First-principles data

crystal	symmetry	case	functional	mean isomer shift δ with respect to metallic iridium [mm/s]
FeIr3Zn2	Cmmm, orthorhombic	Mössbauer hyperfine parameters of 193Ir	r²SCAN	-0.70